DFT results

Na2Cu2SSe in #38 was studied in r²SCAN+D3(BJ)-ATM, where its average volume per atom equals 22.2 A^3/atom. LiCuIn2Se4 in #121 was studied in PBEsol, where its elastic constant C44 equals 25.42 GPa, its maximum zone-centre phonon frequency ω_max of the modelled cell equals 364.2 cm⁻¹, its Poisson's ratio from the Hill-averaged bulk and shear moduli equals 0.328, its vL (polycrystal) equals 3.708 km/s, its aggregate shear-wave velocity VS equals 1.875 km/s and its ΘD (elastic) equals 214.6 K. Within PBE0-1/3, MnTe in Cmc21 (+2.4% uniaxial strain along [100], other dimensions held) is found to have a maximum zone-centre phonon frequency ω_max of the modelled cell of 185.7 cm⁻¹, a max. atomic spin moment ms of 4.692 Bohr magnetons, an energy difference ΔE with respect to the unstrained lattice of 3.469 meV atom⁻¹ and an applied uniaxial stress (σ > 0 for tension) of 1.408 GPa. In experiments on unstrained MnTe (NiAs type, P63/mmc), the ordered moment is 5 μB (for Mn). Within PBEsol, Zr2TiNi in #123 is found to have an average volume per atom of 17.6 A^3/atom.